Computed values

[r2SCAN] cubic CdTe, In_{Cd}–Na_{Cd} pair, charge 0, atom: Na with 4 Te at 2.94 to 2.98 Å, part of the defect: Na Bader charge q (ground state) = 0.81 e
[r2SCAN] Ti2CN in I4_1/amd, interstitial Na diffusion, an ordered alloy: QTAIM charge of Na in the ground-state configuration = 0.72 e, Na magnetic moment in the lowest-energy configuration = 0 μ_B, ΔV_rel (ground state) = 19.0 Å³, shortest Na-N distance in the lowest-energy state = 1.95 angstrom, shortest Na-Ti distance in the lowest-energy state = 2.09 angstrom, shortest Na-C distance in the lowest-energy state = 2.16 angstrom
[r2SCAN] sphalerite (ZnS), Na_{Zn}–V_{S} pair, charge -1, atom: Na with 3 S at 2.63 Å and 3 Zn at 3.15 to 3.16 Å, part of the defect: Na Bader charge q (ground state) = 0.82 e
[r2SCAN] Nb4N3 in I4/mmm, Na migration by the interstitial mechanism: net Bader charge of the Na atom in the transition state = 0.72 e, Na magnetic moment at the saddle point = 0 μ_B, saddle-point relaxation volume = 18.9 Å³, closest Na-N contact in the saddle-point configuration = 1.97 angstrom, closest Na-Nb contact in the saddle-point configuration = 2.27 angstrom
[r2SCAN] RhSi in Pnma, point defect Na_{Rh}: partial charge on sodium from Bader analysis = 0.75 e, atomic magnetic moment of sodium = 0 μ_B, defect relaxation volume = 7.8 Å³, d_min(Na-Si) = 2.54 angstrom, d_min(Na-Rh) = 2.81 angstrom
[r2SCAN (VASP)] SiC in P6_3mc, interstitial Na atom at the (4,4) 4SSF on (0001), 4H polytype, Zhdanov numbers counted towards the Si face, charge +1: QB(Na) at the energetically lowest site near mid-fault = 0.7 e, shortest Na-C bond length on the energetically lowest site close to the fault's centre = 2.087 angstrom
[r2SCAN] Ag in Fm-3m, point defect Na_{Ag}: partial charge on sodium from Bader analysis = 0.77 e, atomic magnetic moment of sodium = 0 μ_B, defect relaxation volume = 3.5 Å³, d_min(Na-Ag) = 2.93 angstrom